Calculated properties

Crystal	Space group	Case	experiment	Functional	Remark	Result
Ti4Al2CN	#164	(10-10) slab, 7.8 Å film	-	PBEsol	-	density of states N(E) averaged over approximately EF ± 0.2 eV 0.730 states/eV per atom
nickel disilicide	-	thin film exposing the (111) face, about 12 Å thick, with Cu for the outermost Si	-	PBE	-	density of states N(E) averaged over approximately EF ± 0.2 eV 0.331 states/eV per atom
Pt2GeSi	#31	(100) slab, 3.6 Å film	-	PBEsol	-	density of states N(E) averaged over approximately EF ± 0.2 eV 0.503 states/eV per atom
tantalum hemicarbide	#227	(001) slab, 8.8 Å film	-	r2SCAN	-	density of states N(E) averaged over approximately EF ± 0.2 eV 0.605 states/eV per atom
Ru4Co3	#166	(11-20) slab, 5.2 Å film	-	PBEsol	-	density of states N(E) averaged over approximately EF ± 0.2 eV 1.436 states/eV per atom; spin polarization near EF -8.97 %; largest single-site spin moment (m_max) 1.537 μ_B
CuSnO2	#99	isolated sheet, 2 layers	-	PBE+D3	doubtful	density of states N(E) averaged over approximately EF ± 0.2 eV 0.324 states/eV per atom
MgAl4	#12	(001) slab, 6.2 Å film	-	PBEsol	-	density of states N(E) averaged over approximately EF ± 0.2 eV 0.454 states/eV per atom
MnAu2	#139	-	ordered moment 3 μB (CaC2 type, for Mn)	r2SCAN	-	density of states N(E) averaged over approximately EF ± 0.2 eV 0.291 states/eV per atom; Fermi velocity averaged over the Fermi surface 9.064 10⁵ m/s; spin polarization near EF -6.55 %; largest single-site spin moment (m_max) 4.079 μ_B
GdPd2P2	#139	-	-	PBE	doubtful	density of states N(E) averaged over approximately EF ± 0.2 eV 0.356 states/eV per atom; spin polarization near EF -17.55 %
Ti3Ta2NbC6	C2/m	(100) surface, 9.3 Å film	-	PBEsol	-	density of states N(E) averaged over approximately EF ± 0.2 eV 0.433 states/eV per atom
disilicon carbide	#44	(100) slab, 4.8 Å film	-	PBEsol	-	density of states N(E) averaged over approximately EF ± 0.2 eV 0.535 states/eV per atom
WMoSi4	#12	-	-	PBE	-	density of states N(E) averaged over approximately EF ± 0.2 eV 0.084 states/eV per atom
MnFeCo	#42	(100) slab, 4.1 Å film	-	PBE	-	density of states N(E) averaged over approximately EF ± 0.2 eV 1.041 states/eV per atom; spin polarization near EF -63.00 %; largest single-site spin moment (m_max) 4.196 μ_B
L1₁-ordered PtCu	-	(10-10) slab, 6.3 Å film	-	WC	-	density of states N(E) averaged over approximately EF ± 0.2 eV 0.849 states/eV per atom
ZrTiC2	#166	(11-20) slab, 9.6 Å film	-	PBEsol	-	density of states N(E) averaged over approximately EF ± 0.2 eV 0.367 states/eV per atom
lautite (CuAsS)	-	(001) slab, 10.7 Å film	-	r2SCAN	-	density of states N(E) averaged over approximately EF ± 0.2 eV 0.419 states/eV per atom